When substitutional Al in Ge (charge -1, no free-carrier scattering, 1e20 defects/cm³) is calculated with r2SCAN + T-matrix and Boltzmann transport (remark: this method missed its lab check on dopants that give free carriers), the phonon thermal conductivity degradation (T = 300 K) is 15 % and the increase in inverse thermal conductivity at room temperature is 3.0 m K/kW.
We ran PBEsol (partly with r2SCAN force constants) + T-matrix and Boltzmann transport on Rh incorporated on the Si sublattice in 3C-SiC (No. 216) (charge +1, no free-carrier scattering, 1e20 defects/cm³) (remark: the same calculation in r2SCAN missed its lab check on dopants that give free carriers; the defect's scattering is probably a little low; may not be converged in the phonon mesh; from a small supercell, whose images affect the defect strongly) and found that its phonon thermal conductivity degradation (T = 300 K) is 59 % and its increase in inverse thermal conductivity at room temperature is 3.0 m K/kW.